Simulation summary

According to HSE06 on r2SCAN geometries, an O atom (bonded to 4 In; to 4 In and 1 Zn without the defect; 2.63 Å from the defect) at an O vacancy holding two H (charge 0; as two H on metals; the missing O was bonded to 2 In and 1 Ga; nearest metals Ga at 1.9 Å, In at 2.0 Å, In at 2.5 Å, Zn at 3.1 Å and Ga at 3.4 Å) in a-InGaZnO₄ cooled at a rate of 3 × 10¹² K/s (remark: such values missed their lab check; a learned potential made the glass) has a ¹⁷O quadrupole coupling constant (C_Q) of 3.16 MHz. According to HSE06 on r2SCAN geometries, an O atom (bonded to 2 In and 1 Ga; to 2 In, 1 Ga and 1 Zn without the defect; 2.27 Å from the defect) at an O vacancy (charge +2; the missing O was bonded to 2 In, 1 Ga and 1 Zn; nearest metals Zn at 2.0 Å, In at 2.3 Å, In at 2.4 Å, Ga at 2.5 Å and Ga at 2.7 Å) in amorphous In-Ga-Zn oxide (In:Ga:Zn = 4:2:3) (remark: such values missed their lab check; a learned potential made the glass) has a ¹⁷O quadrupole coupling constant (C_Q) of 5.47 MHz. According to LAK on r2SCAN geometries, an O atom (bonded to 2 In and 1 Zn; 3.98 Å from the defect) at interstitial H (charge -1; as a hydroxyl; nearest metals Zn at 2.5 Å, Ga at 2.6 Å, In at 2.8 Å, In at 2.9 Å and In at 3.0 Å) in amorphous In-Ga-Zn oxide (In:Ga:Zn = 2:3:1) (remark: such values missed their lab check; a learned potential made the glass; metals trap two of the electrons, and in HSE06 such forms are almost never as stable as charge +1; includes a lasting rearrangement of the glass) has a ¹⁷O quadrupole coupling constant (C_Q) of 4.10 MHz. According to LAK on r2SCAN geometries, an O atom (bonded to 2 In and 1 Ga; 3.62 Å from the defect) at interstitial H (charge +1; as a hydroxyl; nearest metals In at 2.5 Å, In at 2.7 Å, In at 2.7 Å, In at 2.9 Å and Ga at 2.9 Å) in amorphous In-Ga-Zn oxide (In:Ga:Zn = 3:2:1) (remark: such values missed their lab check; a learned potential made the glass) has a ¹⁷O quadrupole coupling constant (C_Q) of 3.14 MHz. At the r²SCAN level, an O atom (bonded to 2 In and 1 Ga; to 2 In and 2 Ga without the defect; 2.84 Å from the defect) at an O vacancy holding two H (charge 0; as two H on metals; the missing O was bonded to 1 In and 2 Ga; nearest metals Ga at 1.9 Å, In at 2.4 Å, In at 3.1 Å, Ga at 3.3 Å and Ga at 3.4 Å) in amorphous indium-gallium oxide (1:2 In:Ga) (remark: such values missed their lab check; a learned potential made the glass; includes a lasting rearrangement of the glass) shows a ¹⁷O quadrupole coupling constant (C_Q) of 5.85 MHz and a quadrupolar asymmetry of 0.48. According to HSE06 on r2SCAN geometries, an O atom (bonded to 2 In and 1 Ga; 2.85 Å from the defect) at an O vacancy holding two H (charge +2; as one H on metal and a hydroxyl; the missing O was bonded to 2 In and 1 Zn; nearest metals In at 2.0 Å, In at 2.1 Å, Zn at 2.3 Å, In at 3.2 Å and Zn at 3.3 Å) in amorphous oxide with a metal composition of In:Ga:Zn = 5:1:3 (remark: such values missed their lab check; a learned potential made the glass) has a ¹⁷O quadrupole coupling constant (C_Q) of 4.52 MHz. According to LAK on r2SCAN geometries, an O atom (bonded to 3 In; 3.32 Å from the defect) at an O vacancy holding one H (charge +1; as H on metal; the missing O was bonded to 3 In; nearest metals In at 1.6 Å, In at 2.2 Å, In at 2.4 Å, In at 3.1 Å and In at 3.8 Å) in amorphous In₂O₃ (remark: such values missed their lab check; a learned potential made the glass; includes a lasting rearrangement of the glass) has a ¹⁷O quadrupole coupling constant (C_Q) of 4.75 MHz. At the r²SCAN level, an O atom (bonded to 2 In and 2 Zn; 3.38 Å from the defect) at an O vacancy holding one H (charge -1; as H on metal; the missing O was bonded to 1 In, 2 Ga and 1 Zn; nearest metals Ga at 1.8 Å, In at 2.0 Å, In at 2.2 Å, Zn at 2.5 Å and In at 3.2 Å) in amorphous oxide with a metal composition of In:Ga:Zn = 1:2:1 (remark: such values missed their lab check; a learned potential made the glass; the structure isn't a minimum in HSE06; metals trap two of the electrons, and in HSE06 such forms are almost never as stable as charge +1; the sign means little, as η is near 1) shows a ¹⁷O quadrupole coupling constant (C_Q) of -1.78 MHz and a quadrupolar asymmetry of 0.96.